Computed values

## GaRhMnNb (F-43m)
r2SCAN meta-GGA results
Neel temperature: 426 K
mean field temperature: 613 K
Curie Weiss temperature: -510 K
magnon bandwidth: 147 meV
fastest magnon speed: 56 km/s
slowest magnon speed: 43 km/s

## NpSe2Br2 (C2/m)
r2SCAN+rVV10 results
hole mass (at 3° from [101]): 3.5 m_e
hole mass (along b): 9.7 m_e
hole mass (at 4° from [10−1]): 10 m_e

## Zn9Ir2Ca3 (Immm)
r2SCAN meta-GGA results
absorption of a small sphere in water (400 to 700 nm): 23 μm²/μm³
absorption of a small sphere in water (700 to 1350 nm): 4.4 μm²/μm³

## ZnRh2Ba (Pmmn)
r2SCAN meta-GGA results
magnetisation: 0.040 T
spin polarisation at Fermi level: -65 %

## Rh4MnGe2 (R-3m)
r2SCAN meta-GGA results
calculated band gap: 0.00 eV

## Cs2As3 (Fmmm)
GW (G₀W₀@r2SCAN) results
calculated band gap: 1.55 eV

## CoY2F8 (C2/m)
r2SCAN+U shifted to the HSE06 gap results
refractive index at 589 nm (nearly perpendicular to the ab plane): 1.51
refractive index at 589 nm (along b): 1.53
refractive index at 589 nm (at 3° from a): 1.56

## scandium orthoniobate (C2/m)
r2SCAN meta-GGA results
electron density of states mass: 1.2 m_e
effective density of conduction states at 300 K: 3.3e+19 per cm³
distance to the next conduction band: 0.58 eV
hole mass: 9.1 m_e
hole density of states mass: 18 m_e
effective density of valence states at 300 K: 1.8e+21 per cm³

## RbTlGeOSe2 (C2/m)
r2SCAN+rVV10 results
energy above hull: 29 meV/atom
cohesive energy: 3.65 eV/atom
density: 5.36 g/cm³
formation energy with spin-orbit coupling: -1.047 eV/atom

## In4Au3PdLa2 (P-4m2)
r2SCAN meta-GGA results
resistivity times mean free path along worst axis: 22.6 ×10⁻¹⁶ Ω m²

## Cu3SmSrRaO6 (P4mm)
r2SCAN meta-GGA results
volume: 14.8 Å³/atom

## Y2AgZn2 (C2/m)
r2SCAN meta-GGA results
field gradient Vzz (Ag): 10.1 ×10²¹ V/m²
field gradient's asymmetry (Ag): 0.59

## Y3CuAl5 (P-62m)
r2SCAN meta-GGA results
shear modulus: 58.3 GPa
Young's modulus: 142 GPa
Poisson ratio: 0.22
density: 4.23 g/cm³
hydrostatic bulk modulus: 82.9 GPa
universal anisotropy index: 0.60

## VCu2BiO6 (P-1)
r2SCAN+U results
mean Bader charge (Bi): 1.97 e
mean Bader charge (Cu): 1.25 e
mean Bader charge (V): 2.26 e
mean Bader charge (O): -1.12 e

## La4Sb3N2 (C2/m), Mössbauer signal from 121Sb nuclei
r2SCAN+rVV10 results
mean isomer shift against InSb: 0.30 mm/s

## TiP3TeO12 (R3c)
r2SCAN meta-GGA results
plasma frequency: 1.77 eV
rms Fermi velocity: 4.19 ×10⁵ m/s
resistivity times mean free path: 69.3 ×10⁻¹⁶ Ω m²
lowest plasma frequency: 1.74 eV
highest plasma frequency: 1.83 eV
resistivity times mean free path along best axis: 66.2 ×10⁻¹⁶ Ω m²

## La2FePtN (P4/mmm)
r2SCAN meta-GGA results
states at Fermi level with spin-orbit coupling: 0.50 per eV per atom
cohesive energy with spin-orbit coupling: 5.43 eV/atom

## VTaCuS4 (Imma)
r2SCAN meta-GGA results
largest spin moment within a sphere: 1.92 μB
best other order less best altermagnet: -44 meV per magnetic atom

## Ag4As (I4/m)
r2SCAN meta-GGA results
mean interband ε2 from 800 to 2500 nm: 33

## Zn5Cu6Ge (P2/m)
r2SCAN meta-GGA results
mean Bader charge (Cu): -0.12 e
mean Bader charge (Zn): 0.18 e
mean Bader charge (Ge): -0.21 e

## TaNbNi2B2 (Amm2)
r2SCAN meta-GGA results
states at Fermi level with spin-orbit coupling: 0.37 per eV per atom
cohesive energy with spin-orbit coupling: 6.51 eV/atom

## Rb2SiP4O13 (P-1)
r2SCAN meta-GGA results
gap slope with pressure: 141 meV/GPa
calculated gap slope with log volume: -4.27 eV
calculated least direct gap slope with log volume: -4.21 eV
hydrostatic bulk modulus: 30.2 GPa

## Rh4NiY2B4 (Fmmm)
r2SCAN meta-GGA results
absorption of a small sphere in water (400 to 700 nm): 18 μm²/μm³
absorption of a small sphere in water (700 to 1350 nm): 4.9 μm²/μm³

## Al4Co4Y3 (I-43m)
r2SCAN meta-GGA results
remark: metallic, and in good metals electrons carry most of the heat
bulk over shear modulus: 2.02
longitudinal sound speed: 5.08 km/s
transverse sound speed: 2.77 km/s
mean sound speed: 3.09 km/s
Debye temperature: 354 K
minimum lattice thermal conductivity: 0.88 W/(m K)